Within MACE-MPA-0 (machine-learned potential), SnPbFeTaO6 [F-43m] (remark: not the ground state; doubtful: the cell and its end members may not have kept one structure) is found to have a ΔE_mix vs. Fm-3m Pb2FeTaO6 and Fm-3m Sn2FeTaO6 of -0.277 meV/atom.